Computed values

tetragonal ZrO₂:Ba,W (P42/nmc, 3.12% Ba and 3.12% W relative to all cations) (0 GPa, Zr₃₀BaWO₆₄ quasirandom supercell, single configuration) was studied in r²SCAN+rVV10, where its O effective coordination number equals 3.1 and its average bond length of O equals 2.131 Å.